Calculated properties

Q: What does r2SCAN give for the (100) surface of WTi5C6 (space group C2/m) (19.2 Å film) (remark: doubtful: it includes the strain energy of another functional's geometry)?
A: The specific surface energy is 1.73 J/m².

Q: What does r²SCAN+rVV10 give for the (1 1 0) surface plane of beta-caesium chloride (9.8 Å film) (remark: doubtful: it includes the strain energy of another functional's geometry)?
A: The specific surface energy is 0.27 J/m².

Q: What does PBEsol give for the (1 0 0) surface plane of CrMn2Se3 (space group Immm) (5.6 Å film)?
A: The specific surface energy is 0.86 J/m².

Task: estimate the PBEsol result for the (1 0 1) surface plane of tetragonal iron hemiboride (space group I4/mcm) (6.4 Å film).
Answer: specific surface energy 3.13 J/m²

Task: estimate the PET-OMAD-S (machine-learned potential) result for the (1 0 0) surface plane of tetragonal potassium hydrogen fluoride (5.5 Å film).
Answer: specific surface energy 0.20 J/m²

Q: What does SevenNet-l3i5 (machine-learned potential) give for the (11-20) surface plane of CdGeN2 (cadmium germanium nitride) (space group R3m) (5.0 Å film)?
A: The specific surface energy is 0.74 J/m².

Q: What does PBE give for the (1 0 0) surface plane of wurtzite-derived zinc silicon nitride (5.2 Å film) (remark: doubtful: it includes the strain energy of another functional's geometry)?
A: The specific surface energy is 1.69 J/m².

Q: What does PET-OMat-S (machine-learned potential) give for the (11-20) surface plane of Ga3Al2As5 (space group R3m) (8.0 Å film)?
A: The specific surface energy is 0.61 J/m².

Q: What does LDA give for the (11-20) surface of Zn2AsBr (space group R3m) (10.1 Å film)?
A: The specific surface energy is 0.33 J/m².

Q: What does PBE give for the (11-20) surface of Cd3SSeTe (space group P3m1) (6.5 Å film) (remark: doubtful: it includes the strain energy of another functional's geometry)?
A: The specific surface energy is 0.24 J/m².

Q: What does PET-OMat-S (machine-learned potential) give for the (0 0 1) surface plane of β-nickel diarsenide (7.1 Å film)?
A: The specific surface energy is 0.96 J/m².

Q: What does PBE give for the (11-20) surface of MgZn3S2Se2 (space group P3m1) (4.0 Å film)?
A: The specific surface energy is 0.26 J/m².

Q: What does MEAM (force field) give for the (10-10) surface plane of AlN (aluminium nitride) (5.4 Å film)?
A: The specific surface energy is 1.60 J/m².

Task: estimate the PBE+U result for the (1 0 0) surface plane of ZrTiO4 (zirconium titanate) (space group C2/m) (5.1 Å film) (remark: doubtful: it includes the strain energy of another functional's geometry).
Answer: specific surface energy 1.12 J/m²

Task: estimate the BLYP+U result for the (1 0 1) surface plane of CuO (copper monoxide) (space group P4_2/mmc) (10.1 Å film) (remark: doubtful: it includes the strain energy of another functional's geometry).
Answer: specific surface energy 0.39 J/m²

Q: What does PET-OMAD-S (machine-learned potential) give for the (110) surface of TiNbSi4 (space group F222) (6.3 Å film)?
A: The specific surface energy is 2.53 J/m².

Q: What does PBEsol give for the (0 0 1) surface plane of Hf2ZrMoPb2 (space group Immm) (22.7 Å film)?
A: The specific surface energy is 0.65 J/m².

Task: estimate the PET-OMat-S (machine-learned potential) result for the (110) surface of TaNb3 (space group Fm-3m) (6.9 Å film).
Answer: specific surface energy 2.07 J/m²

Q: What does PBEsol give for the (11-20) surface plane of In4NPAs2 (space group R3m) (6.1 Å film)?
A: The specific surface energy is 0.54 J/m².

Q: What does PBE give for the (0 1 0) surface plane of Ru2NiAl3 (space group Cmmm) (18.5 Å film) (remark: doubtful: it includes the strain energy of another functional's geometry)?
A: The specific surface energy is 2.19 J/m².

Task: estimate the LDA result for the (1 1 1) surface plane of L12 TiNi3 (8.2 Å film) (remark: doubtful: it includes the strain energy of another functional's geometry).
Answer: specific surface energy 2.60 J/m²

Q: What does LDA give for the (1 1 0) surface plane of fcc metallic lithium (10.7 Å film)?
A: The specific surface energy is 0.59 J/m².

Q: What does revPBE give for the (1 1 0) surface plane of SnGeTe2 (space group P4/mmm) (15.3 Å film) (remark: doubtful: it includes the strain energy of another functional's geometry)?
A: The specific surface energy is 0.05 J/m².

Task: estimate the PBE result for the (0 0 1) surface plane of baddeleyite-type titanium(IV) oxide (space group P2_1/c) (5.0 Å film).
Answer: specific surface energy 0.49 J/m²
In experiments on TiO2 (rutile, P42/mnm), the mean surface energy is 2.2 J/m² (surface enthalpy).

Task: estimate the PW91 result for the (0 1 0) surface plane of Ru2PAs (space group Pmn2_1) (16.9 Å film) (remark: doubtful: it includes the strain energy of another functional's geometry).
Answer: specific surface energy 1.69 J/m²

Task: estimate the PBE result for the (0001) surface plane of hexagonal lanthanum(III) oxide (space group P-3m1) (18.1 Å film) (remark: doubtful: it includes the strain energy of another functional's geometry).
Answer: specific surface energy 0.59 J/m²

Task: estimate the PBE result for the (0 0 1) surface plane of LiAlO2 (lithium metaaluminate) (space group P4_12_12) (9.4 Å film).
Answer: specific surface energy 1.54 J/m²

Q: What does PET-MAD-S 1.6 (machine-learned potential) give for the (11-20) surface plane of CdZnTe2 (space group R3m) (6.8 Å film)?
A: The specific surface energy is 0.32 J/m².

Q: What does LDA give for the (0 1 0) surface plane of TaWGe2Si2 (space group Amm2) (9.3 Å film) (remark: doubtful: it includes the strain energy of another functional's geometry)?
A: The specific surface energy is 2.31 J/m².

Task: estimate the PET-MAD-S 1.6 (machine-learned potential) result for the (11-20) surface of Mg4GaBi (space group R-3m) (7.0 Å film).
Answer: specific surface energy 0.70 J/m²

Task: estimate the r2SCAN result for the (1 0 0) surface plane of NbWCr2N2 (space group P4/nmm) (4.5 Å film) (remark: doubtful: it includes the strain energy of another functional's geometry).
Answer: specific surface energy 3.12 J/m²

Task: estimate the PBEsol result for the (11-20) surface plane of TiAl4 (space group R-3m) (5.9 Å film) (remark: doubtful: it includes the strain energy of another functional's geometry).
Answer: specific surface energy 1.32 J/m²